Within MACE-MPA-0 (machine-learned potential), Mg<sub>5</sub>AgIn (space group P4/mmm, No. 123) is found to have an elastic constant C44 of 26.31 GPa, a Poisson's ratio (Hill average) of 0.293, a longitudinal speed of sound in a polycrystal of 4.144 km/s, a transverse speed of sound in a polycrystal of 2.243 km/s and an elastic Debye temperature of 263.4 K.